Computed values

TlMnPO4 (space group P21/c) was studied in DFT-r2SCAN, where its calculated gap between occupied and unoccupied bands at the sampled k-points (may overestimate the band gap, reported as 0 below 0.1 eV) equals 2.79 eV.
Within PBE+U, cubic Pt2MnO4 (space group No. 227) is found to have a calculated gap between occupied and unoccupied bands at the sampled k-points (may overestimate the band gap, reported as 0 below 0.1 eV) of 0.00 eV.
tetragonal KBa4Fe10As10 (space group No. 87) was studied in DFT-PBE, where its calculated gap between occupied and unoccupied bands at the sampled k-points (may overestimate the band gap, reported as 0 below 0.1 eV) equals 0.00 eV.
PbV2P4O14 (space group P-1) was studied in DFT-r2SCAN, where its calculated gap between occupied and unoccupied bands at the sampled k-points (may overestimate the band gap, reported as 0 below 0.1 eV) equals 0.00 eV.
Within PBE+U, monoclinic Ba3PtCrO6 (space group No. 15) is found to have a calculated gap between occupied and unoccupied bands at the sampled k-points (may overestimate the band gap, reported as 0 below 0.1 eV) of 1.97 eV.
trigonal AgCdNiF6 (space group No. 163) was studied in PBE+U, where its calculated gap between occupied and unoccupied bands at the sampled k-points (may overestimate the band gap, reported as 0 below 0.1 eV) equals 0.00 eV.
Within DFT-PBE, orthorhombic Re11MnC4 (space group No. 38) is found to have a calculated gap between occupied and unoccupied bands at the sampled k-points (may overestimate the band gap, reported as 0 below 0.1 eV) of 0.00 eV.
La2Fe2Zn3Pb (space group Cmcm) was studied in DFT-PBE, where its calculated gap between occupied and unoccupied bands at the sampled k-points (may overestimate the band gap, reported as 0 below 0.1 eV) equals 0.00 eV.
Within DFT-r2SCAN, orthorhombic Li2MnNiO4 (space group No. 74) is found to have a calculated gap between occupied and unoccupied bands at the sampled k-points (may overestimate the band gap, reported as 0 below 0.1 eV) of 0.64 eV.
monoclinic KAlVO4 (space group No. 8) was studied in PBE+U, where its calculated gap between occupied and unoccupied bands at the sampled k-points (may overestimate the band gap, reported as 0 below 0.1 eV) equals 1.82 eV.
tetragonal Ho2VPO8 (space group No. 119) was studied in DFT-r2SCAN (remark: 4f levels left out), where its calculated gap between occupied and unoccupied bands at the sampled k-points (may overestimate the band gap, reported as 0 below 0.1 eV) equals 3.11 eV.
monoclinic TlPbV2F9 (space group No. 15) was studied in DFT-r2SCAN, where its calculated gap between occupied and unoccupied bands at the sampled k-points (may overestimate the band gap, reported as 0 below 0.1 eV) equals 0.70 eV.
Within DFT-PBE, orthorhombic Tb2FeGe3 (space group No. 62) (remark: 4f levels left out) is found to have a calculated gap between occupied and unoccupied bands at the sampled k-points (may overestimate the band gap, reported as 0 below 0.1 eV) of 0.00 eV.
Within PBE+U, monoclinic Li5Ni2Fe5O12 (space group No. 5) is found to have a calculated gap between occupied and unoccupied bands at the sampled k-points (may overestimate the band gap, reported as 0 below 0.1 eV) of 2.12 eV.
orthorhombic Mg3CoSi2O8 (space group No. 74) was studied in DFT-r2SCAN, where its calculated gap between occupied and unoccupied bands at the sampled k-points (may overestimate the band gap, reported as 0 below 0.1 eV) equals 1.39 eV.
rhombohedral CaCoCr3O8 (space group No. 166) was studied in DFT-r2SCAN, where its calculated gap between occupied and unoccupied bands at the sampled k-points (may overestimate the band gap, reported as 0 below 0.1 eV) equals 0.00 eV.